First-principles data

HSE12s gives the (010) face of monoclinic Y3Co2Sn3 [C2/m] (10.8 Å film) (remark: doubtful: it includes the strain energy of another functional's geometry) a surface formation energy of 1.61 J m⁻².

SOGGA predicts that the (010) face of orthorhombic Co5NiGa6 [Cmmm] (12.0 Å film) (remark: doubtful: it includes the strain energy of another functional's geometry) has a surface formation energy of 1.75 J m⁻².

HSE06 predicts that the (101) face of tetragonal Hf4TaN4 [I4/m] (11.4 Å film) (remark: doubtful: it includes the strain energy of another functional's geometry) has a surface formation energy of 2.60 J m⁻².

MEAM (force field) gives the (11-20) face of rhombohedral MnFe3Ni [R3m] (7.3 Å film) a surface formation energy of 2.10 J m⁻².

HSE06 gives the (110) face of orthorhombic CdHg2Se2Te [Cmc2_1] (13.2 Å film) (remark: doubtful: it includes the strain energy of another functional's geometry) a surface formation energy of 0.16 J m⁻².

HSE06 gives the (10-10) face of rhombohedral IrCo2NiGa4 [R-3m] (4.7 Å film) (remark: doubtful: it includes the strain energy of another functional's geometry) a surface formation energy of 1.48 J m⁻².

HSE06 predicts that the (100) face of tetragonal BaAu2GaGe [P4/nmm] (6.9 Å film) (remark: doubtful: it includes the strain energy of another functional's geometry) has a surface formation energy of 0.73 J m⁻².

r2SCAN predicts that the (11-20) face of rhombohedral Zn4SSe2Te [R3m] (8.0 Å film) has a surface formation energy of 0.33 J m⁻².